Simulation summary

Compound	System	Method	Remark	Result
(101) face of α-cristobalite (SiO2) bearing 4.9 single silanols (≡Si–OH) per square nanometre	reaction O-Al(iBu)2* + H2O → O-Al(iBu)(OH)* + isobutane (co-reactant's ligand exchange; following O-H* + Al(iBu)3 → O-Al(iBu)2* + isobutane; the grafted Al is bonded to one O and one OH of the surface), 1.63 nm² cell	transition-state theory on HSE06-D3(BJ)//r2SCAN+rVV10 with a ωB97M-V cluster correction	r2SCAN+rVV10 missed its lab check on barriers	log10(k/s⁻¹) from the adsorbed state at 400 °C 6.9
(0001) surface of β-Si3N4 terminated by OH (6.0 nm⁻²) and NH (6.0 nm⁻²)	etch step (*N)2(*NH)Si(OH) + H2O(g) + H2O(g) → (*N)(*NH)Si(OH)2 + *NH + H2O(g) (H2O breaking the Si-N back bond (to *N), with a second H2O as the proton's relay), 1.50 nm² cell	transition-state theory on HSE06-D3(BJ)//r2SCAN+rVV10 with a CCSD(T) cluster correction	r2SCAN+rVV10 missed its lab check on barriers; the surface is metastable, as it has a lower form	log10(k/s⁻¹) for barrier crossing from the adsorbed state at 25 °C -26.2; log10(k/s⁻¹) for barrier crossing from the adsorbed state at 250 °C -10.1; log10(k/s⁻¹) for barrier crossing from the adsorbed state at 600 °C -1.6